First-principles data

crystal & space group & theory & result \\
\hline
InGa3Al3P7 & R3m & r²SCAN & calculated density 3.488 g/cm3; mean nearest-neighbour distance 2.375 Å; lattice parameter a 3.907 Å; lattice parameter c 67.16 Å; mean distance d$_{avg}$ of the 4 nearest atoms from the P site 2.396 Å \\
CSi9 & R3m & r²SCAN & calculated density 2.414 g/cm3; mean nearest-neighbour distance 2.217 Å; lattice parameter a 3.713 Å; lattice parameter c 45.77 Å; mean distance d$_{avg}$ of the 4 nearest atoms from the C site 2.140 Å \\
monoclinic At$_{6}$GaIn & C2 & r²SCAN+D3(BJ) & calculated density 7.274 g/cm3; mean nearest-neighbour distance 2.917 Å; lattice parameter a 7.354 Å; unit-cell edge length b 12.77 Å; lattice parameter c 7.398 Å; lattice parameter β (conventional cell) 108.3 degrees \\
trigonal AuLaSb & P3m1 & r²SCAN & calculated density 9.289 g/cm3; mean nearest-neighbour distance 2.881 Å; lattice parameter a 4.597 Å; lattice parameter c 4.471 Å; mean distance d$_{avg}$ of the 3 nearest atoms from the Au site 2.733 Å \\
orthorhombic Si$_{2}$Ti$_{3}$V & Cmmm & r²SCAN & calculated density 4.749 g/cm3; mean nearest-neighbour distance 2.632 Å; lattice parameter a 3.945 Å; unit-cell edge length b 12.51 Å; lattice parameter c 3.552 Å; mean distance d$_{avg}$ of the 12 nearest atoms from the V site 2.730 Å \\
orthorhombic LuScTe$_{3}$ & Cmc2$_{1}$ & r²SCAN+D3(BJ) & calculated density 6.283 g/cm3; mean nearest-neighbour distance 2.892 Å; lattice parameter a 4.210 Å; unit-cell edge length b 20.83 Å; lattice parameter c 7.268 Å; mean distance d$_{avg}$ of the 4 nearest atoms from the Lu site 2.954 Å \\
monoclinic Hf$_{4}$Se$_{3}$Te & C2 & r²SCAN & calculated density 10.95 g/cm3; mean nearest-neighbour distance 2.730 Å; lattice parameter a 5.112 Å; unit-cell edge length b 12.52 Å; lattice parameter c 5.111 Å; lattice parameter β (conventional cell) 90.26 degrees \\
tetragonal BaPtSr & I4mm & r²SCAN & calculated density 6.378 g/cm3; mean nearest-neighbour distance 3.225 Å; lattice parameter a 3.838 Å; lattice parameter c 14.85 Å; mean distance d$_{avg}$ of the 8 nearest atoms from the Pt site 3.238 Å \\
monoclinic S$_{4}$Se$_{4}$Sn$_{2}$TiZr & C2/m & r²SCAN+D3(BJ) & calculated density 4.791 g/cm3; mean nearest-neighbour distance 2.551 Å; lattice parameter a 12.11 Å; unit-cell edge length b 7.324 Å; lattice parameter c 8.687 Å; lattice parameter β (conventional cell) 132.4 degrees \\
Pb2Ge7Si & Cm & r²SCAN & calculated density 6.132 g/cm3; mean nearest-neighbour distance 2.489 Å; lattice parameter a 21.77 Å; unit-cell edge length b 4.155 Å; lattice parameter c 5.913 Å; lattice parameter β (conventional cell) 105.7 degrees \\
cubic NbZr & Pm$\bar{3}$m & r²SCAN & calculated density 7.562 g/cm3; mean nearest-neighbour distance 2.972 Å; lattice parameter a 3.432 Å; mean distance d$_{avg}$ of the 8 nearest atoms from the Zr site 2.972 Å \\
HgSnCl6 & R-3 & r²SCAN & calculated density 4.321 g/cm3; mean nearest-neighbour distance 2.490 Å; lattice parameter a 6.361 Å; lattice parameter c 17.51 Å; mean distance d$_{avg}$ of the 6 nearest atoms from the Hg site 2.695 Å \\